a free-standing (101) film of 6 cation layers cut from tetragonal (P42/nmc) HfO2 (indexed on a 3.6 × 3.6 × 5.2 Å cell, bare, doped with 1 Be for Hf and 1 O vacancy per 45 Å² cell, dopants in the middle layers) was studied in r²SCAN+rVV10 (remark: not checked against measurements; the doped film is only metastable; the k-mesh can miss a band edge), where its IP (surface with the higher vacuum level) equals 7.16 eV, its IP (surface with the lower vacuum level) equals 6.77 eV, its χ (face with higher E$_{vac}$) equals 2.86 eV, its E$_{EA}$ on the low-vacuum-level side of the slab equals 2.48 eV and its computed E$_g$ (counting any surface states) equals 4.3 eV. tetragonal-phase (P4mm) PbTiO$_3$(001) with MoO$_2$-terminated SrMoO$_3$(001) top and bottom contacts shorted together (17 cation layers, PbO-terminated, cubic perovskite SrMoO$_3$ strained to match the film, abrupt interfaces, single domain) was studied in r²SCAN+rVV10 (remark: this method missed its lab check; sensitive to the k-mesh; carriers spilled into the film in r2SCAN+rVV10, so barriers and fields reflect a pinned band edge, not the interface; includes any change in the interface's bonding), where its electron barrier with polarization pointing away from the electrode minus that with it pointing toward the electrode equals 0.89 eV, its electron barrier change ΔΦ$_n$ upon switching, scaled to the thick-film limit (polarization away from the electrode minus toward it) equals 1.19 eV and its effective screening length λ equals 0.057 Å. Within ωB97M-V//ωB97X-D3(BJ), the gas-phase dissociative ionization e⁻ + SiH3(dmp) → SiH2(dmp)⁺ + H + 2 e⁻ (dmp: 3-dimethylaminopropyl) (remark: not checked against measurements) is found to have an E$_{th}$ (thermochemical, 0 K) of 7.96 eV. The reaction O-H* + MoO2Cl2 → O-MoO2Cl* + HCl at a full inhibitor layer of dichlorodimethylsilane (bound by SiMe2Cl2 + H* → SiC2H6Cl* + HCl; 2.8 per nm²) on amorphous SiO$_2$ surface bearing 4.1 OH groups per nm² (1.45 nm² surface unit cell, gas-phase pressure of 10 Pa) was studied in transition-state theory on HSE06-D3(BJ)//r²SCAN+rVV10 (remark: not checked against measurements; one patch of a glass that a learned potential made; the slab has a lower form; with estimated vibrations), where its Arrhenius activation energy of the reaction from the adsorbed state at 400 °C equals 0.86 eV, its log10 of the forward rate constant from the adsorbed state (s⁻¹) at 400 °C equals 5.4, its log10(k_−1/s⁻¹) for the reverse step at 400 °C equals 11.1 and its lg of the reactive collision probability at the surface at 400 °C equals -7.9. Within PBE0-D3(BJ)//ωB97X-D3(BJ), gaseous Rh(C2H4) (name: (ethylene)rhodium) (remark: not checked against measurements) is found to have an IP_vert of 7.19 eV, an adiabatic ionization energy of 7.10 eV, an EA_v of 0.42 eV, an AEA of 0.46 eV and an anion VDE of 0.45 eV. An S atom (bonded to 2 C, and to Ti of the surface) of intact adsorbed thiophene on clean C54 TiSi$_2$(001) surface (adsorbate coverage of 0.64 per nm²) was studied in r²SCAN+rVV10 (remark: the thin slab distorts; the surface is metastable, as it has a lower form), where its S–C bond length equals 1.84 Å, its bond length between adsorbate S and surface Ti equals 2.65 Å and its vertical offset Δz from the highest non-H atom of the pre-adsorption surface equals 2.4 Å. An O atom (bonded to 1 In, 1 Ga and 1 Zn; 3.74 Å from the defect) at interstitial H (charge +1; as a hydroxyl; nearest metals Zn at 2.6 Å, In at 2.6 Å, In at 2.7 Å, Zn at 2.9 Å and Zn at 3.1 Å) in low-density a-InGaZnO$_4$ (ρ = 5.24 g/cm³) was studied in DFT (r2SCAN) (remark: such values missed their lab check; a learned potential made the glass), where its C_Q(¹⁷O) equals 5.57 MHz and its asymmetry parameter η of the electric field gradient tensor equals 0.68. A C atom (in C6H19N2Si, which has no bond to the surface; bonded to 3 H and N; C-N 1.49 Å; one of 3 alike) of reacted SiMe2(NMe2)2 (turned into C6H19N2Si (with H from the slab, with no bond to the surface)) on TiN(111) slab capped by a complete O plane in place of the next N plane, with one O–H bond per three capping O atoms (adsorbate coverage of 1.08 per nm²) was studied in r²SCAN on r²SCAN+rVV10 geometries (remark: an idealized termination; other products may be lower; the hole is probably overscreened in this small cell; a charge-transfer final state, so the main line may lie higher), where its final-state Bader charge of C, including the core-hole charge equals -0.84 e and its adsorbate's uptake of Bader electrons in response to core ionisation (overstates the charge transfer) equals 0.61. the gas-phase dissociative ionization e⁻ + GeMe3Cl → GeMe3 + Cl⁺ + 2 e⁻ was studied in CCSD(T)//ωB97X-D3(BJ) (remark: not checked against measurements), where its E$_{th}$ (thermochemical, 0 K) equals 17.40 eV. Within DFT (PBEsol), Ru at the Cu(111)/TaN(0001) coincidence interface with Ta-terminated WC-type TaN (1 solute per 0.66 nm², 4:3 surface unit cell match, twist angle 30°, TaN strain -0.6% and -0.6%) (remark: not checked against measurements; an idealized interface, with no sites tried inside the TaN) is found to have a min E$_{seg}$ vs. substitutional solute in bulk Cu (E$_{seg}$ < 0: segregation favored) of -1.02 eV. Within r²SCAN+rVV10, InMe3 adsorbed on Si(111), with one Cl on each top Si atom (not dissociated, surface concentration 0.87E14 cm-2) (remark: not checked against measurements; at best metastable, as a reacted form is lower in r2SCAN+rVV10) is found to have an E$_{ad}$ (negative values indicate attraction to the surface) of -0.45 eV. the reaction CHFClI⁺(g) → CHFCl(g) + I⁺(g) was studied in ωB97M-V//ωB97X-D3(BJ) (remark: not checked against measurements), where its E$_{diss}$ at 0 K equals 2.49 eV. WSe$_2$ (2H polytype, P63/mmc) containing 6.7×10²⁰ As atoms per cm³ on 2.08% of its Se lattice sites (ordered uncharged dopants in a bulk layered crystal, r2SCAN+rVV10-optimized lattice of the undoped material, spin-orbit effects ignored) was studied in LAK on r²SCAN+rVV10 geometries (remark: not checked against measurements), where its number of valence-band holes per acceptor equals 1. a single W adatom on one layer of pseudomorphic Zn on Cu(111) was studied in transition-state theory on r²SCAN+rVV10 (remark: not checked against measurements; the adatom is metastable, as it's lower once it enters or rearranges the surface; functionals disagree on its spin; the added element's arrangement is assumed), where its hopping rate per path in the easiest direction at 25 °C equals 150000 s⁻¹, its hopping rate per path in the easiest direction at 100 °C equals 4.9e+06 s⁻¹, its hopping rate per path in the easiest direction at 250 °C equals 2.6e+08 s⁻¹ and its hopping rate per path in the easiest direction at 400 °C equals 2.4e+09 s⁻¹. A C atom (bonded to 2 H, C and S; one of 2 alike) of gaseous diethyl sulfide (Et2S) (isolated-molecule calculation) was studied in RPBE ΔSCF on r²SCAN+rVV10 geometries, where its C 1s XPS binding energy on the vacuum scale with single-line experimental calibration equals 291.01 eV and its C 1s binding energy shift relative to C bonded to 4 H in gas-phase CH$_4$ equals 0.17 eV. Within r²SCAN+rVV10, lone vanadium atom on a free-standing one-layer 1T-PtSe$_2$ membrane with two Se vacancies, one in each face and as near each other as possible (activated state for permeation through the membrane) is found to have an atom-to-midplane distance of the sheet of 1.04 Å, a net Bader charge of V of 1.31 e, a Hirshfeld magnetic moment of V of 1.69 μB, a total spin moment of the cell of 1 μB, a minimum V–Pt distance of 2.37 Å and a minimum V–Se distance of 2.74 Å.